compound & space group & theory & result \\
\hline
triclinic ScHf$_2$Zr$_8$ intermetallic & P$\bar{1}$ & DFT (r2SCAN) & electrons per atom (filled shells, Sc 3d) 1.7; band centre from the Fermi level (filled shells, Sc 3d) -1.18 eV; electrons per atom (filled shells, Hf 5d) 3.1; band centre from the Fermi level (filled shells, Hf 5d) -1.36 eV; electrons per atom (filled shells, Zr 4d) 3.1; band centre from the Fermi level (filled shells, Zr 4d) -1.37 eV \\
tetragonal strontium dysprosium aluminum oxide SrDy$_2$Al$_2$O$_7$ & I4/mmm & DFT (r2SCAN) & electrons per atom (filled shells, Dy 5d) 1.2; band centre from the valence band top (filled shells, Dy 5d) -2.56 eV; electrons per atom (filled shells, Al 3p) 0.7; band centre from the valence band top (filled shells, Al 3p) -3.89 eV; electrons per atom (filled shells, O 2p) 5.1; band centre from the valence band top (filled shells, O 2p) -2.16 eV \\